formula, symmetry, case, functional, result, experiment
InBiSe, "P3m1, #156", -0.8% biaxial strain parallel to (0001), PBE+D3(BJ), a 4.064 angstrom; length of lattice vector c 23.00 angstrom; ρ 8.132 g/cc; mean distance to the closest neighbouring atom 2.979 angstrom; min. In–1NN distance 2.846 angstrom; maximum first-shell bond length around indium 3.151 angstrom, -
21R-SiC, -, +1.2% biaxial strain parallel to (0001), GGA-PBE, a 3.132 angstrom; length of lattice vector c 53.02 angstrom; ρ 3.104 g/cc; mean distance to the closest neighbouring atom 1.902 angstrom; min. Si–1NN distance 1.900 angstrom; maximum first-shell bond length around silicon 1.914 angstrom, "unstrained SiC (21R (ccchcch stacking), R3m): a = 3.073, c = 52.78 Å (hexagonal axes); unstrained SiC (phase not stated): density 3.17 g/cm³ (293 K)"
NiAl2, P-3m1, -, GGA-PBEsol, a 2.778 angstrom; length of lattice vector c 6.057 angstrom; ρ 4.620 g/cc; mean distance to the closest neighbouring atom 2.453 angstrom, -
GaAl3N4, "Pm, #6", uniaxial strain ε = +2.4% along [100], GGA-PBEsol, a 5.549 angstrom; lattice parameter b 3.109 angstrom; length of lattice vector c 10.03 angstrom; ρ 3.966 g/cc; mean distance to the closest neighbouring atom 1.905 angstrom; min. N–1NN distance 1.896 angstrom, -
CdZnTe2, R3m, -3% biaxial strain in the (0001) plane, GGA-PBEsol, a 4.288 angstrom; length of lattice vector c 22.29 angstrom; ρ 6.077 g/cc; mean distance to the closest neighbouring atom 2.647 angstrom; min. Zn–1NN distance 2.611 angstrom; maximum first-shell bond length around zinc 2.625 angstrom, -
Ga2Al2Sb3P, "P3m1, #156", +1.5% biaxial strain parallel to (0001), GGA-PBEsol, a 4.269 angstrom; length of lattice vector c 13.78 angstrom; ρ 4.503 g/cc; mean distance to the closest neighbouring atom 2.558 angstrom; min. Al–1NN distance 2.535 angstrom; maximum first-shell bond length around aluminum 2.687 angstrom, -
Ta2W2Se5Te3, P3m1, -2.25% biaxial strain in the (0001) plane, PBE+D3(BJ), a 3.331 angstrom; length of lattice vector c 26.66 angstrom; ρ 9.773 g/cc; mean distance to the closest neighbouring atom 2.629 angstrom; min. Se–1NN distance 2.536 angstrom; maximum first-shell bond length around selenium 2.575 angstrom, -
Ta2Nb2WC5, "R-3m, #166", -2% biaxial strain parallel to (0001), GGA-PBEsol, a 3.067 angstrom; length of lattice vector c 38.91 angstrom; ρ 12.45 g/cc; mean distance to the closest neighbouring atom 2.185 angstrom; min. Nb–1NN distance 2.203 angstrom; maximum first-shell bond length around niobium 2.211 angstrom, -
Pr7Co2Ga3, "Cm, #8", -, GGA-PBE, a 16.51 angstrom; lattice parameter b 9.698 angstrom; length of lattice vector c 9.533 angstrom; angle β between the conventional lattice vectors a and c 125.0 °, -
Ta3Nb3Pb2, "R32, #155", +2.4% biaxial strain parallel to (0001), GGA-PBE, a 7.873 angstrom; length of lattice vector c 8.821 angstrom; ρ 13.00 g/cc; mean distance to the closest neighbouring atom 2.789 angstrom; min. Pb–1NN distance 3.015 angstrom; maximum first-shell bond length around lead 3.034 angstrom, -
HfZr, "P-6m2, #187", -, GGA-PBEsol, a 3.168 angstrom; length of lattice vector c 5.064 angstrom; ρ 10.18 g/cc; mean distance to the closest neighbouring atom 3.123 angstrom; min. Zr–1NN distance 3.123 angstrom; maximum first-shell bond length around zirconium 3.168 angstrom, -
TaMoN2, "P3m1, #156", uniaxial strain ε = +0.5% along [0001], r²SCAN, a 2.885 angstrom; length of lattice vector c 11.59 angstrom; ρ 12.12 g/cc; mean distance to the closest neighbouring atom 2.187 angstrom; min. Mo–1NN distance 2.144 angstrom; maximum first-shell bond length around molybdenum 2.242 angstrom, -
W3MoO12, "Pmm2, #25", uniaxial strain ε = +3% along [010], GGA-PBEsol, a 5.223 angstrom; lattice parameter b 10.92 angstrom; length of lattice vector c 3.929 angstrom; ρ 6.220 g/cc; mean distance to the closest neighbouring atom 1.826 angstrom; min. O–1NN distance 1.717 angstrom, -
ZrTa3Si4, Pm, at 2 GPa, r²SCAN, a 5.037 angstrom; lattice parameter b 3.775 angstrom; length of lattice vector c 6.543 angstrom; ρ 9.964 g/cc; mean distance to the closest neighbouring atom 2.511 angstrom; avg. NN distance at the Ta site (7 neighbors) 2.654 angstrom, -
MoN, I4/mmm, -, PBE+D3(BJ), a 2.841 angstrom; length of lattice vector c 11.35 angstrom; ρ 7.972 g/cc; mean distance to the closest neighbouring atom 2.075 angstrom, MoN (hexagonal): density 9.2 g/cm³ (298 K)
Pb2BiTaO6, Fm-3m, -, GGA-PBE, a 8.595 angstrom; ρ 9.419 g/cc; mean distance to the closest neighbouring atom 2.233 angstrom, -
Mg2LiGe, "F-43m, #216", -, r²SCAN, a 6.665 angstrom; ρ 2.875 g/cc; mean distance to the closest neighbouring atom 2.886 angstrom, -
As2Se3, -, freestanding sheet, LDA, a 3.688 angstrom; lattice parameter b 9.245 angstrom; mean distance to the closest neighbouring atom 2.502 angstrom; z_max − z_min of the atomic positions 5.642 angstrom; min. Se–1NN distance 2.421 angstrom; maximum first-shell bond length around selenium 2.974 angstrom, -
TiTaW, Imma, -2.4% uniaxial strain along [001], GGA-PBEsol, a 5.188 angstrom; lattice parameter b 5.318 angstrom; length of lattice vector c 7.187 angstrom; ρ 13.82 g/cc; mean distance to the closest neighbouring atom 2.719 angstrom; min. Ta–1NN distance 2.988 angstrom, -
PbTiO3, "I4/mcm, #140", -, GGA-PBE, a 5.606 angstrom; length of lattice vector c 7.953 angstrom; ρ 8.054 g/cc; mean distance to the closest neighbouring atom 2.132 angstrom; min. O–1NN distance 1.987 angstrom; maximum first-shell bond length around oxygen 1.988 angstrom, PbTiO3 (P4mm): density 7.9 g/cm³ (single crystal)
Li8HfO6, "R-3, #148", +2.4% biaxial strain parallel to (0001), GGA-PBEsol, a 5.572 angstrom; length of lattice vector c 15.12 angstrom; ρ 4.045 g/cc; mean distance to the closest neighbouring atom 1.959 angstrom; min. Li–1NN distance 1.916 angstrom; maximum first-shell bond length around lithium 2.633 angstrom, -
CdZn4S5, "R3m, #160", -, GGA-PBEsol, a 3.842 angstrom; length of lattice vector c 47.58 angstrom; ρ 4.377 g/cc; mean distance to the closest neighbouring atom 2.336 angstrom; min. Cd–1NN distance 2.467 angstrom; maximum first-shell bond length around cadmium 2.506 angstrom, -
TaNbO5, Pmc21, +2.4% biaxial strain in the (010) plane, GGA-PBEsol, a 3.644 angstrom; length of lattice vector c 12.26 angstrom; ρ 4.622 g/cc; mean distance to the closest neighbouring atom 1.858 angstrom; min. Ta–1NN distance 1.814 angstrom; maximum first-shell bond length around tantalum 2.046 angstrom, -
SrNb2V2O11, R-3m, -, PBE+U, a 5.646 angstrom; length of lattice vector c 27.35 angstrom, -